With LDA, we obtain for the (11-20) surface of PbGe (space group R-3m) (3.4 Å film) a vacuum work function of 4.41 eV.

Calculations on a (110) slab of AlCuCo (space group F-43m) (5.8-Å-thick slab) with PBEsol yield a vacuum work function of 4.57 eV.

Calculations on a (111) slab of In3La (space group Pm-3m) (10.9-Å-thick slab) with PBEsol+D3(BJ) yield a near-Fermi-level density of states (DOS, window half-width ≈ 0.2 eV) of 0.545 states/eV per atom.

With r2SCAN, we obtain for a neutral vacancy on the boron sublattice (VB) in hexagonal TiB2 (24 atoms/cell) an average nearest-neighbor outward relaxation at the defect site of 0.023 Å and a largest host-atom relaxation distance of 0.033 Å.

Calculations on a lead-on-arsenic substitution (PbAs) in Sn2NaAs2 (space group R-3m) (1-in-14 replacement) with r2SCAN yield a near-Fermi-level density of states (DOS, window half-width ≈ 0.4 eV) of 0.234 states/eV per atom.

With rev-vdW-DF2, we obtain for an indium-on-silicon substitution (InSi) in Mn5Si3-type Y5Si3 (1-in-12 replacement) (remark: doubtful: it includes the strain energy of another functional's geometry) a substitution energy E_sub of 1.08 eV.

With PBE, we obtain for a neutral vacancy on the phosphorus sublattice (VP) (site 2 of 3) in B3Al3P5As (space group Pmm2) (24 atoms/cell) (remark: doubtful: the moment doesn't fit the electron count, so bands are partly filled on this k-mesh) a total magnetic moment per cell of 0.690 μ_B and a max. atomic spin moment m_s of 0.038 μ_B.

Calculations on neutral antisite manganese on the indium sublattice (MnIn) in Mn2In2O7 (space group Fd-3m) (44 atoms/cell) with PBEsol yield a calculated energy of the lowest unoccupied state relative to the highest occupied state of 0.167 eV.